Calculated properties

Task: estimate the LDA result for monoclinic Pd3PtTe4 (C2/m) (remark: doubtful: it includes the strain energy of another functional's geometry).
Answer: energy of mixing from PdTe and PtTe in the P63/mmc structure -4.236 meV/atom